Simulation summary

compound	case	method	remark	result
wurtzite Zn0.67Mg0.33O with Si on 4.17% of the cation sites and compensating vacancies on 4.17% of the cation sites	stress-free, one quasi-random Zn28Mg16Si2O48 cell	r2SCAN+rVV10	-	effective coordination number of Zn 3.9; mean bond length of Zn 1.967 Å; effective coordination number of Mg 4.0; mean bond length of Mg 1.961 Å; effective coordination number of Si 3.9; mean bond length of Si 1.651 Å
zinc-blende-type ZnO alloyed with Mn at a cation fraction of 25%	unstressed, disorder represented by a single Zn36Mn12O48 quasirandom cell	r2SCAN+rVV10	an electronic state is unsure	effective coordination number of Zn 4.0; mean bond length of Zn 1.969 Å; effective coordination number of Mn 4.0; mean bond length of Mn 2.033 Å; effective coordination number of O 4.0; mean bond length of O 1.983 Å